formula & symmetry & system & functional & remark & energy relative to the Cmmm order [meV/atom] \\
\hline
SnGeO4 & Immm & - & rigid-ion Morse (force field) & - & 11.64 \\
TaW & #141 & - & MACE-MPA-0 (machine-learned potential) & - & -4.404 \\
VW & I41/amd & - & DFT-PBEsol & - & 5.111 \\
LaN$_{4}$Sc$_{3}$ & #221 & Imma ordering, 50% unlike pairs & DFT-PBE & - & 102.9 \\
GeO$_{8}$Si$_{3}$ & #44 & - & DFT (LDA) & doubtful: it includes the strain energy of another functional's geometry & 2.749 \\
Mg$_{4}$S$_{2}$SeTe & #74 & Imma ordering, 46% unlike pairs & LAK & doubtful: it includes the strain energy of another functional's geometry & -23.48 \\
Ge$_{3}$O$_{8}$Si & #71 & - & WC & doubtful: it includes the strain energy of another functional's geometry & 4.264 \\